When a 2D sheet of GaTe (+3% in-plane uniaxial strain perpendicular to the shortest lattice vector, other dimensions fixed) is calculated with PBE+D3(BJ), the ionization energy is 5.27 eV.
We ran HSE06@PBE on a sheet of BiSbSeTe2 (+1% biaxial strain in its plane) (remark: doubtful) and found that its ionization energy is 5.25 eV.
We ran HSE06@PBE on a 2D sheet of BiSbSe3 (uniaxial strain of -2% parallel to the shortest primitive vector) (remark: doubtful) and found that its ionization energy is 5.90 eV.
We ran HSE06@PBE on a 2D sheet of Bi2Te2Se (fixed Bi2Te2S cell) (remark: doubtful) and found that its ionization energy is 5.63 eV.
We ran r2SCAN meta-GGA on a 2D sheet of ZnSn2O3 and found that its ionization energy is 5.26 eV.
When a 2D sheet of Pt3TeSSe4 (uniaxial strain of +1.6% parallel to the shortest primitive vector) is calculated with DFT (PBEsol) (remark: doubtful), the ionization energy is 5.80 eV.
When a sheet of SnPtS3Se (+6% uniaxial strain along a shortest lattice vector) is calculated with PBE0@PBE (remark: doubtful), the ionization energy is 7.32 eV.
We ran DFT (PBE) on a 2D sheet of GeBi2Te4 (remark: doubtful) and found that its ionization energy is 4.63 eV.
We ran PBE+D3 on a 2D sheet of BiCl3 and found that its ionization energy is 7.80 eV.
We ran HSE06@PBE on a 2D sheet of KI and found that its ionization energy is 6.45 eV.
We ran HSE06@PBE on a 2D sheet of In3Al2GaSe6 (uniaxial strain of +1.5% parallel to the shortest primitive vector) (remark: doubtful) and found that its ionization energy is 6.58 eV.
When a 2D sheet of SnPtTe4 is calculated with DFT (PBE), the ionization energy is 4.85 eV.
When a sheet of SnZrF6 is calculated with HSE06@PBE, the ionization energy is 7.80 eV.
We ran r2SCAN meta-GGA on a 2D sheet of MoS2 and found that its ionization energy is 6.11 eV.
When a 2D sheet of TiSnS2Se2 (fixed HfSnS2Se2 cell) is calculated with HSE03 (remark: doubtful: this k-mesh is coarse for a metal), the ionization energy is 6.44 eV.
We ran DFT (PBEsol) on a sheet of MoSeTe and found that its ionization energy is 5.04 eV.